First-principles data

DD-PBE0 on HSE06 geometries gives Nb on Hf's site next to Sr on Hf's site in monoclinic HfO2 (P21/c) (charge -2, spin 1/2, about C1 symmetry, nucleus: O with 1 Nb at 2.04 Å and 2 Hf at 2.06 to 2.12 Å, 2.04 Å from the atom with the most spin) an isotropic ¹⁷O hyperfine constant A_iso of 3.08 MHz, a ¹⁷O dipolar hyperfine coupling T (A∥ = a_iso + 2T) of -3.80 MHz and a Voronoi spin population of the atom of 0.035 electrons.
GGA-PBEsol gives the vacancy-Hf pair (VGe–HfGe) in tetragonal germanium(IV) oxide (in the lowest form on its migration path) (remark: a rival form or path lies close; not checked against measurements) a charge-state -4 relaxation volume, Fermi level pinned to the valence band edge of 20.8 Å^3 and a relaxation volume of the defect with charge -4, electron chemical potential at the CBM of -12.2 Å^3.